Simulation summary

| Crystal | Case | Functional | Remark | k_t² [%] |
|---|---|---|---|---|
| wurtzite-structure GaN with 33.3% of its cation sites occupied by Sc | (0001) growth plane, -3% biaxial strain, disorder represented by a single quasi-random Ga32Sc16N48 supercell | DFT-PBEsol | not checked against measurements | 1.7 |
| wurtzite Al0.83Sc0.17N with Y on 12.5% of the cation sites | stress-free, one quasi-random Al34Sc8Y6N48 cell | DFT-PBEsol | the same calculation in r2SCAN+rVV10 missed its lab check | 18.7 |
| wurtzite BeO with Zn on 4.17% of the cation sites | stress-free, one quasi-random Be46Zn2O48 cell | DFT-PBEsol | not checked against measurements | 0.5 |
| calcium- and vanadium-codoped wurtzite AlN, with 4.17% and 2.08% of cation sites occupied, respectively | zero pressure, one Al45Ca2VN48 SQS | DFT-PBEsol | the same calculation in r2SCAN+rVV10 missed its lab check | 8.1 |
| wurtzite AlN with Be on 16.7% of the cation sites and Sn on 16.7% of the cation sites | stress-free, one quasi-random Al32Be8Sn8N48 cell | DFT (LDA) | the same calculation in r2SCAN+rVV10 missed its lab check | 6.6 |
| wurtzite-structure AlN with 25% of its cation sites occupied by Sc | (0001) growth plane, -1% biaxial strain, disorder represented by a single quasi-random Al36Sc12N48 supercell | DFT (LDA) | the same calculation in r2SCAN+rVV10 missed its lab check | 14.5 |
| wurtzite-structure GaN with 41.7% of its cation sites occupied by Er | zero pressure, one Ga28Er20N48 SQS | DFT-PBEsol | not checked against measurements | 13.3 |
| wurtzite-structure Al0.75Sc0.25N with 16.7% of its cation sites occupied by In | zero pressure, one Al28Sc12In8N48 SQS | DFT (r2SCAN) | the same calculation in r2SCAN+rVV10 missed its lab check | 11.6 |
| wurtzite AlN with Ca on 25% of the cation sites and Si on 25% of the cation sites | stress-free, one quasi-random Al24Ca12Si12N48 cell | DFT (r2SCAN) | the same calculation in r2SCAN+rVV10 missed its lab check; functionals disagree widely | 1.7 |
| wurtzite Al0.75Sc0.25N doped with O (6.25% of anion sites), charge-compensated by cation vacancies (2.08% of cation sites) | (0001) growth plane, +3% biaxial strain, disorder represented by a single quasi-random Al35Sc12N45O3 supercell | DFT (LDA) | the same calculation in r2SCAN+rVV10 missed its lab check | 37.0 |
| zinc- and hafnium-codoped wurtzite AlN, with 16.7% and 16.7% of cation sites occupied, respectively | (0001) growth plane, -2% biaxial strain, disorder represented by a single quasi-random Al32Zn8Hf8N48 supercell | DFT-PBEsol | the same calculation in r2SCAN+rVV10 missed its lab check | 8.1 |
| magnesium- and molybdenum-codoped wurtzite AlN, with 6.25% and 2.08% of cation sites occupied, respectively | zero pressure, one Al44Mg3MoN48 SQS | r2SCAN+rVV10 | this method missed its lab check | 8.4 |
| wurtzite AlN with Ca on 2.08% of the cation sites and O on 2.08% of the anion sites | stress-free, one quasi-random Al47CaN47O cell | DFT-PBEsol | the same calculation in r2SCAN+rVV10 missed its lab check | 8.2 |
| magnesium- and hafnium-codoped wurtzite AlN, with 12.5% and 12.5% of cation sites occupied, respectively | zero pressure, one Al36Mg6Hf6N48 SQS | DFT-PBEsol | the same calculation in r2SCAN+rVV10 missed its lab check | 20.2 |
| wurtzite Al0.75Sc0.25N:Hf with 12.5% cation-site substitution and 4.17% of cation sites vacant for charge compensation | zero pressure, one Al28Sc12Hf6N48 SQS | hybrid DFT (HSE06) | the same calculation in r2SCAN+rVV10 missed its lab check | 25.4 |
| wurtzite Al0.67Sc0.33N with La on 16.7% of the cation sites | (0001) film at +1% biaxial strain, one quasi-random Al24Sc16La8N48 cell | DFT (LDA) | the same calculation in r2SCAN+rVV10 missed its lab check | 19.0 |
| wurtzite AlN with Be on 8.33% of the cation sites and O on 8.33% of the anion sites | stress-free, one quasi-random Al44Be4N44O4 cell | DFT-PBEsol | the same calculation in r2SCAN+rVV10 missed its lab check | 8.9 |
| wurtzite AlN with Zr on 6.25% of the cation sites and compensating vacancies on 2.08% of the cation sites | (0001) film at -1% biaxial strain, one quasi-random Al44Zr3N48 cell | DFT-PBEsol | the same calculation in r2SCAN+rVV10 missed its lab check | 11.5 |
| wurtzite-structure AlN with 12.5% of its cation sites occupied by Sc | zero pressure, one Al42Sc6N48 SQS | DFT (r2SCAN) | the same calculation in r2SCAN+rVV10 missed its lab check | 10.0 |
| wurtzite AlN with Zn on 25% of the cation sites and Ta on 12.5% of the cation sites | stress-free, one quasi-random Al30Zn12Ta6N48 cell | DFT (r2SCAN) | the same calculation in r2SCAN+rVV10 missed its lab check | 7.9 |
| wurtzite-structure AlN with 8.33% of its cation sites occupied by B | (0001) growth plane, -3% biaxial strain, disorder represented by a single quasi-random Al44B4N48 supercell | DFT-PBEsol | the same calculation in r2SCAN+rVV10 missed its lab check | 1.9 |
| wurtzite-structure AlN with 33.3% of its cation sites occupied by Y | (0001) growth plane, +2% biaxial strain, disorder represented by a single quasi-random Al32Y16N48 supercell | DFT (r2SCAN) | the same calculation in r2SCAN+rVV10 missed its lab check | 16.5 |
| wurtzite GaN with Ca on 12.5% of the cation sites and Hf on 12.5% of the cation sites | stress-free, one quasi-random Ga36Ca6Hf6N48 cell | r2SCAN+rVV10 | not checked against measurements | 6.3 |
| wurtzite Al0.75Sc0.25N:Zr with 6.25% cation-site substitution and 2.08% of cation sites vacant for charge compensation | (0001) growth plane, +3% biaxial strain, disorder represented by a single quasi-random Al32Sc12Zr3N48 supercell | DFT (r2SCAN) | the same calculation in r2SCAN+rVV10 missed its lab check; linear only in small fields; functionals disagree widely | 37.6 |
| wurtzite AlN with Zn on 16.7% of the cation sites and Ti on 16.7% of the cation sites | stress-free, one quasi-random Al32Zn8Ti8N48 cell | hybrid DFT (HSE06) | the same calculation in r2SCAN+rVV10 missed its lab check | 7.2 |
| zinc- and hafnium-codoped wurtzite GaN, with 25% and 25% of cation sites occupied, respectively | zero pressure, one Ga24Zn12Hf12N48 SQS | DFT-PBEsol | not checked against measurements | 18.3 |
| wurtzite Al0.67Sc0.33N with Ga on 8.33% of the cation sites | (0001) film at -1% biaxial strain, one quasi-random Al28Sc16Ga4N48 cell | DFT (r2SCAN) | the same calculation in r2SCAN+rVV10 missed its lab check | 13.1 |
| wurtzite Al0.67Sc0.33N with In on 8.33% of the cation sites | stress-free, one quasi-random Al28Sc16In4N48 cell | r2SCAN+rVV10 | this method missed its lab check | 18.6 |
| AlN (wurtzite), Y content 8.33% of all cation sites, Y in alternate (0001) layers only | σ = 0, Al44Y4N48 supercell | r2SCAN+rVV10 | this method missed its lab check | 7.8 |
| wurtzite AlN with Gd on 33.3% of the cation sites | (0001) film at -1% biaxial strain, one quasi-random Al32Gd16N48 cell | DFT-PBEsol | the same calculation in r2SCAN+rVV10 missed its lab check | 9.0 |
| wurtzite-structure Al0.75Sc0.25N with 16.7% of its cation sites occupied by La | (0001) growth plane, 0% biaxial strain, disorder represented by a single quasi-random Al28Sc12La8N48 supercell | DFT (LDA) | the same calculation in r2SCAN+rVV10 missed its lab check | 14.7 |
| wurtzite ZnO in which Li replaces 8.33% of the cations and 4.17% of the O sites are left vacant for charge compensation | zero pressure, one Zn44Li4O46 SQS | DFT (r2SCAN) | not checked against measurements | 9.2 |